WNi3 (Pm-3n) was studied in r2SCAN, where its DOS near EF (about ±0.2 eV) equals 0.234 states/eV per atom and its relative energy vs. the I4/mmm polymorph equals 21.15 meV/atom.
ZrTiNbN3 (P3m1) was studied in PBEsol+SOC, where its DOS near EF (about ±0.2 eV) equals 0.407 states/eV per atom.
V4C2SSe (P-6m2) (at the lattice parameters of Ti4C2SSe) was studied in HSE06, where its DOS near EF (about ±0.2 eV) equals 0.263 states/eV per atom.
RuIr3 (Pmmm) was studied in r2SCAN, where its DOS near EF (about ±0.2 eV) equals 0.833 states/eV per atom, its avg. Fermi velocity vF equals 6.194 10⁵ m/s, its orientationally averaged unscreened plasma frequency equals 9.798 eV and its orientation-averaged ρλ product equals 4.120 10⁻¹⁶ Ω m².
Within LAK, Ti3MoRu2 (P4/mmm) (on the lattice of Zr3MoRu2) is found to have a DOS near EF (about ±0.2 eV) of 0.792 states/eV per atom.
W2GaP (P4mm) was studied in SOGGA11, where its DOS near EF (about ±0.2 eV) equals 0.256 states/eV per atom and its avg. Fermi velocity vF equals 3.856 10⁵ m/s.
Within HSE06, Ti2TaSi2 (P4/mbm) is found to have a DOS near EF (about ±0.2 eV) of 0.319 states/eV per atom, an isotropic shear modulus μ (Hill approximation) of 119.7 GPa, an E_VRH of 294.4 GPa, a c11 of 388.9 GPa, a c12 of 96.57 GPa and a c13 of 120.0 GPa.
Within PBEsol, Sn (tin) (C2/m) is found to have a DOS near EF (about ±0.2 eV) of 0.071 states/eV per atom.
In2SnPb (I-4m2) (uniaxially strained by +1% along [010]) was studied in PBEsol, where its DOS near EF (about ±0.2 eV) equals 0.531 states/eV per atom.
LaMo5 (P4/mmm) was studied in HSE06, where its DOS near EF (about ±0.2 eV) equals 0.747 states/eV per atom.
MgCdZn2 (I4/mmm) was studied in BEEF-vdW, where its DOS near EF (about ±0.2 eV) equals 0.351 states/eV per atom.
Within HSE06, In2S (indium(I) sulfide) (Cmcm) (-1.5% (001) biaxial strain) is found to have a DOS near EF (about ±0.2 eV) of 0.153 states/eV per atom and a mean biaxial stress (tension positive) of -1.988 GPa.
Nb2Ta3 (C2/m) was studied in r²SCAN+SOC, where its DOS near EF (about ±0.2 eV) equals 1.349 states/eV per atom.
RuPd2NiGe2 (P-4m2) was studied in r2SCAN, where its DOS near EF (about ±0.2 eV) equals 0.729 states/eV per atom, its orientationally averaged unscreened plasma frequency equals 3.811 eV, its intraband plasma frequency ωp (E ∥ ab) equals 4.082 eV, its intraband plasma frequency ωp (E ∥ c) equals 3.200 eV, its orientation-averaged ρλ product equals 11.75 10⁻¹⁶ Ω m² and its ab-plane ρ × λ equals 10.33 10⁻¹⁶ Ω m².
Within r2SCAN, FeB (iron monoboride) (P-6m2) (+2.25% (11-20) biaxial strain) is found to have a DOS near EF (about ±0.2 eV) of 0.427 states/eV per atom, an avg. Fermi velocity vF of 3.731 10⁵ m/s, a strain energy per atom of 15.72 meV/atom and a mean biaxial stress (tension positive) of 13.59 GPa.
TiRh4Zn2Al (P4/mmm) was studied in LDA+SOC, where its DOS near EF (about ±0.2 eV) equals 0.230 states/eV per atom.